First-principles data

zinc- and titanium-codoped wurtzite AlN, with 8.33% and 8.33% of cation sites occupied, respectively, stress-free, Al₄₀Zn₄Ti₄N₄₈ SQS supercell, one configuration
functional: r2SCAN+rVV10
remark: this method missed its lab check
electromechanical coupling factor kt²: 8.2 %

wurtzite AlN with Zn on 8.33% of the cation sites and Hf on 8.33% of the cation sites, (0001) film at +1% biaxial strain, one quasi-random Al40Zn4Hf4N48 cell
functional: r2SCAN
remark: the same calculation in r2SCAN+rVV10 missed its lab check
electromechanical coupling factor kt²: 10.6 %

magnesium- and hafnium-codoped wurtzite AlN, with 8.33% and 8.33% of cation sites occupied, respectively, (0001) epitaxial film, -1% biaxial strain, alloy modeled by one Al₄₀Mg₄Hf₄N₄₈ SQS
functional: r2SCAN
remark: the same calculation in r2SCAN+rVV10 missed its lab check
electromechanical coupling factor kt²: 7.9 %

magnesium- and zirconium-codoped wurtzite AlN, with 16.7% and 16.7% of cation sites occupied, respectively, (0001) epitaxial film, +3% biaxial strain, alloy modeled by one Al₃₂Mg₈Zr₈N₄₈ SQS
functional: r2SCAN+rVV10
remark: this method missed its lab check
electromechanical coupling factor kt²: 34.9 %

wurtzite GaN with B on 20.8% of the cation sites, stress-free, one quasi-random Ga38B10N48 cell
functional: r2SCAN
remark: not checked against measurements; functionals disagree widely
electromechanical coupling factor kt²: 0.0 %

wurtzite ZnO with Na on 4.17% of the cation sites and B on 4.17% of the cation sites, stress-free, one quasi-random Zn44Na2B2O48 cell
functional: PBEsol
remark: not checked against measurements
electromechanical coupling factor kt²: 6.4 %

wurtzite Al0.75Sc0.25N with Lu on 2.08% of the cation sites, stress-free, one quasi-random Al35Sc12LuN48 cell
functional: PBEsol
remark: the same calculation in r2SCAN+rVV10 missed its lab check
electromechanical coupling factor kt²: 18.0 %

calcium- and silicon-codoped wurtzite GaN, with 25% and 25% of cation sites occupied, respectively, stress-free, Ga₂₄Ca₁₂Si₁₂N₄₈ SQS supercell, one configuration
functional: r2SCAN
remark: not checked against measurements
electromechanical coupling factor kt²: 5.0 %

magnesium- and tantalum-codoped wurtzite AlN, with 8.33% and 4.17% of cation sites occupied, respectively, stress-free, Al₄₂Mg₄Ta₂N₄₈ SQS supercell, one configuration
functional: PBEsol
remark: the same calculation in r2SCAN+rVV10 missed its lab check
electromechanical coupling factor kt²: 10.2 %

sodium- and yttrium-codoped wurtzite ZnO, with 8.33% and 8.33% of cation sites occupied, respectively, stress-free, Zn₄₀Na₄Y₄O₄₈ SQS supercell, one configuration
functional: LDA
remark: not checked against measurements
electromechanical coupling factor kt²: 12.5 %

magnesium- and molybdenum-codoped wurtzite GaN, with 25% and 8.33% of cation sites occupied, respectively, stress-free, Ga₃₂Mg₁₂Mo₄N₄₈ SQS supercell, one configuration
functional: r2SCAN
remark: not checked against measurements; the gap is narrow, which makes responses unsure
electromechanical coupling factor kt²: 2.8 %

Y-doped wurtzite Al₀.₆₇Sc₀.₃₃N with Y on 8.33% of cation sites, (0001) epitaxial film, +3% biaxial strain, alloy modeled by one Al₂₈Sc₁₆Y₄N₄₈ SQS
functional: r2SCAN+rVV10
remark: this method missed its lab check; functionals disagree widely
electromechanical coupling factor kt²: 40.5 %